At the r2SCAN ΔSCF on r2SCAN+rVV10 geometries level, an N atom (in C6H19HfInN3O2; bonded to 2 C and Hf; one of 2 alike) of the adsorbed product of the step In-O-H* + Hf(NMe2)4 → In-O-Hf(NMe2)3* + HNMe2 (earlier: InMe3 binds at O-H and loses Me as CH4, then H2O replaces the grafted group's Me with OH, releasing CH4 (twice)) on α-cristobalite SiO$_{2}$ (101) with silanol number α$_{OH}$ = 4.9 nm⁻² (single silanols) (0.61 nm⁻² coverage) (remark: not checked against measurements; the product may have lower forms) shows a N 1s core-level shift with respect to N bound to 2 C and Hf in gas-phase Hf(NMe2)4 of 0.74 eV, an initial-state component of the N 1s XPS chemical shift with respect to N bonded to 2 C and Hf in gaseous tetrakis(dimethylamido)hafnium of 1.34 eV and a final-state relaxation part of the N 1s chemical shift relative to N bonded to 2 C and one Hf in an isolated Hf(NMe2)4 molecule of -0.60 eV.

According to CCSD(T)//ωB97X-D3(BJ), the gas-phase bond fission of SeOCl$_{2}$ yielding SeCl$_{2}$ + O (remark: not checked against measurements) has a dissociation energy at 0 K of 3.69 eV.

At the ωB97X-D3(BJ) level, gaseous InH2(AsH3)⁺ (singlet, cation of: (arsine)dihydridoindium) shows a Hirshfeld partial charge on indium of 0.69 e, a Hirshfeld charge per terminal H on the central In atom of -0.07 e and a Hirshfeld charge on the arsine ligand of 0.44 e.

According to r2SCAN+rVV10, the removal of one surface atom as CuI2(g) on bare Cu(111) following iodine adsorption, 13.7 × 10¹⁴ cm⁻² I added (0.66 nm² surface cell) (remark: not checked against measurements; a rebuilt layer, which a real surface needn't reach; an upper bound; r2SCAN+rVV10's magnetism here may be an artefact) has a removal energy of the most easily removed site found, with surface species providing any ligands of 2.45 eV.